Simulation summary

compound  symmetry  functional  result
CsLiRuF6  P312  r2SCAN meta-GGA  magnetic moment 0.22 μB per atom
AlZn₂Rh₅  I4/mmm, tetragonal  r2SCAN meta-GGA  reflectivity for light of wavelength 450 nm 63 %; reflectivity for light of wavelength 550 nm 64 %; reflectivity for light of wavelength 633 nm 70 %; reflectivity for light of wavelength 650 nm 70 %
MnBaNa₂I₆  R3, rhombohedral  r2SCAN+U+rVV10 shifted to the HSE06 gap  static index of refraction (electronic only) 1.93; optical dielectric constant 3.71; RI at 589 nm 1.99; long-wavelength refractive-index anisotropy 0.001; Δn(589 nm) 0.001; Abbe number (νd) 22
Zr4C2Te  R-3m  r2SCAN meta-GGA  calculated density 6.81 g cm⁻³